Computed values

PBEsol ΔSCF on r²SCAN+rVV10 geometries run on clean C54-TiSi2(001) slab, surface Si atom (bonded to 2 Si and 3 Ti, and to N of the adsorbate; level with the adsorbate-free surface's top heavy atom; one of 2 alike) beside intact adsorbed N2O, coverage 0.64 per nm² (remark: its lab check passed, but had no case like this; the thin slab distorts; the surface is metastable, as it has a lower form; at best metastable, as a reacted form is lower) finished: Si 2p3/2 BE (vs. EF, one-point calibration to experiment) = 99.65 eV, Si 2p3/2 CLS relative to the substrate component = 0.49 eV
r²SCAN+rVV10 run on Ru(0001), with a quarter layer of O in hcp hollows (2×2), Cl atom (bonded to 3 Ru of the surface) of the adsorbed product of the step MoO2Cl2 → MoO2Cl* + Cl*, coverage 0.99 per nm² (remark: the product may have lower forms) finished: distance from Cl to the nearest surface Ru atom = 2.47 angstrom, d_max(Cl–Ru_surf) = 2.48 angstrom, vertical offset Δz from the highest non-H atom of the pre-adsorption surface = 0.8 angstrom